Simulation summary

* GaAlB2P4 (Pm), -1.6% (100) biaxial strain: r²SCAN (remark: without LO-TO splitting) ω_max(Γ) 742 cm⁻¹
* InGa2N2As (P3m1), +1.2% (10-10) biaxial strain: r²SCAN+SOC density of states N(E) averaged over approximately EF ± 0.2 eV 0.086 states/eV per atom
* SnPb3SSe2Te (Pmm2): PBEsol E_form -0.45 eV atom⁻¹
* intermetallic TaNbAu (P4/nmm): HSE06 E_form -0.15 eV atom⁻¹
* LaY3Pd4O10 (Pm), -2.4% biaxial strain in the (001) plane: PBE0 theoretical minimum vertical band gap 3.940 eV
* TiSiC2 (R3m), at 1.5 GPa: GLLB-SC theoretical minimum vertical band gap 2.487 eV
* intermetallic Ru4CoAl5 (P4/mmm): HSE06 (remark: doubtful: it includes the strain energy of another functional's geometry) E_form -0.75 eV atom⁻¹
* lithium zinc gallium selenide (LiZn2GaSe4) (I-42m): r²SCAN theoretical minimum vertical band gap 2.233 eV
* K4STe (R-3m): PET-OMat-S (machine-learned potential) G_Hill 7.55 GPa, Hill Young's modulus EH 19.43 GPa, single-crystal elastic constant C11 24.01 GPa, single-crystal elastic constant C12 10.33 GPa, single-crystal elastic constant C13 10.72 GPa, single-crystal elastic constant C33 25.07 GPa
* Ge5Si3C2 (R3m): PET-MAD-S 1.6 (machine-learned potential) single-crystal elastic constant C44 50.80 GPa, ν (Hill average) 0.257, empirically estimated Vickers hardness 8.665 GPa, polycrystalline longitudinal sound velocity 6.229 km/s, aggregate shear-wave velocity VS 3.565 km/s, Debye temperature from elastic wave velocities 455.6 K
* NbRhPb (F-43m): PBEsol average electron effective mass 0.21 mₑ
* Cd3HgSeTe3 (R3m): LDA average volume per atom 32.1 Å³ per atom